DFT-r2SCAN run on ordered ZnSe0.25S0.75 in P-43m, cubic, Pt_i defect, alloy with an ordered atomic arrangement (remark: the spin is unsure; a lower state may be missing) finished: N_unpaired (q = +2) = 0.0, N_unpaired (q = +1) = 1, N_unpaired (q = 0) = 0.0, local magnetic moment on the Pt atom in charge state +1, within its PAW sphere = 0.36 Bohr magnetons
DFT-r2SCAN run on Zn2SnO4 in P4122, interstitial Au (remark: the spin is unsure; a lower state may be missing) finished: N_unpaired (q = +1) = 0.0
DFT-r2SCAN run on MgZnO2 in Pmc21, interstitial F, an ordered alloy (remark: a lower state may be missing; the guest may have taken a host atom's site) finished: N_unpaired (q = +1) = 0.0
r2SCAN+rVV10 run on ordered Mg0.5Zn0.5Se in P-4m2, tetragonal, Cu_Mg defect, alloy with an ordered atomic arrangement (remark: the spin is unsure) finished: N_unpaired (q = +1) = 2, N_unpaired (q = 0) = 1, N_unpaired (q = -1) = 0.0, local magnetic moment on the Cu atom in charge state +1, within its PAW sphere = 0.46 Bohr magnetons, local magnetic moment on the Cu atom in charge state 0, within its PAW sphere = 0.38 Bohr magnetons
r2SCAN+rVV10 run on α-GeSe in Pnma, orthorhombic, Pd_i defect (remark: the spin is unsure; a lower state may be missing) finished: N_unpaired (q = +2) = 0.0, N_unpaired (q = +1) = 1, N_unpaired (q = 0) = 0.0, local magnetic moment on the Pd atom in charge state +1, within its PAW sphere = 0.20 Bohr magnetons
r2SCAN+rVV10 run on stibnite Sb2S3 in Pnma, Pd on Sb's site, on the 4c site with 5 S neighbours at a mean 2.70 Å (remark: the spin is unsure) finished: N_unpaired (q = +1) = 0.0, N_unpaired (q = 0) = 1, N_unpaired (q = -1) = 0.0, N_unpaired (q = -3) = 0.0, local magnetic moment on the Pd atom in charge state 0, within its PAW sphere = 0.35 Bohr magnetons
DFT-r2SCAN run on ordered Ga0.75Al0.25P in P-43m, cubic, Ca_Al defect, alloy with an ordered atomic arrangement finished: N_unpaired (q = 0) = 1, N_unpaired (q = -1) = 0.0
DFT-r2SCAN run on zinc-blende ZnS, Mg_i defect (remark: a lower state may be missing) finished: N_unpaired (q = +2) = 0.0, N_unpaired (q = +1) = 1